Calculated properties

When a (301) slab of orthorhombic NiO3Y is calculated with DFT-r2SCAN, the specific surface energy is 1.6 J/m2.
When a (213) slab of AgAlFe2Te4 [I-42m] is calculated with r2SCAN+rVV10 (remark: may be polar), the specific surface energy is 0.5 J/m2.
When a (310) slab of spinel Fe2O4Zn is calculated with r2SCAN+U, the specific surface energy is 1.4 J/m2.
We ran r2SCAN+rVV10 on a (11-1) slab of AgCuGa2Se2Te2 [C2] and found that its specific surface energy is 0.5 J/m2.
When the (311) surface of Dy4NiZn [F-43m] (no spin) is calculated with DFT-r2SCAN, the specific surface energy is 1.2 J/m2.
We ran r2SCAN+rVV10 on a (100) slab of Li2Se4SiSr [I-42m] and found that its specific surface energy is 0.5 J/m2.
When the (10-17) surface of MgCdTi2O6 [R3] is calculated with DFT-r2SCAN, the specific surface energy is 1.1 J/m2.
When the (001) surface of Hg3Bi4Sb2 [P-1] is calculated with r2SCAN+rVV10, the specific surface energy is 0.4 J/m2.
We ran DFT-r2SCAN on a (001) slab of B16Co5 [Pmma] (NM calculation) and found that its specific surface energy is 2.6 J/m2.
When a (113) slab of In8IrSc2 [P4/mmm] is calculated with DFT-r2SCAN, the specific surface energy is 0.8 J/m2.
We ran DFT-r2SCAN on the (010) surface of Sc3Fe2Si3 [Cmcm] and found that its specific surface energy is 1.3 J/m2.
When a (102) slab of AsS3Sb [Pnma] is calculated with r2SCAN+rVV10, the specific surface energy is 0.3 J/m2.
We ran DFT-r2SCAN on a (331) slab of AsCuMg [F-43m] and found that its specific surface energy is 0.9 J/m2.
We ran DFT-r2SCAN on a (101) slab of Al5ScTi2 [I4/mmm] and found that its specific surface energy is 1.7 J/m2.
We ran DFT-r2SCAN on the (511) surface of MnNi2 [Cmmm] and found that its specific surface energy is 2.3 J/m2.
When a (111) slab of CaCo2GeN [Cmcm] is calculated with DFT-r2SCAN, the specific surface energy is 1.6 J/m2.